DFT results

formula & symmetry & case & method & remark & electron effective mass [m_e] \\
\hline
yttrium tantalum niobium oxide (Y2TaNbO8) & C2 & (001) plane strained biaxially by -2% & PBEsol & doubtful & 1.50 \\
yttrium lutetium oxide (YLuO3) & P3m1 & (0001) biaxial strain, ε_∥ = -3%, ε_⊥ = 0 & r2SCAN & doubtful & 0.81 \\
Ba4Hf3ZrO10S2 & P4mm & - & PBE & - & 0.58 \\
cubic LaAlO3 & Pm-3m & applied [001]–[110] shear of +2.25% & r2SCAN & - & 0.55 \\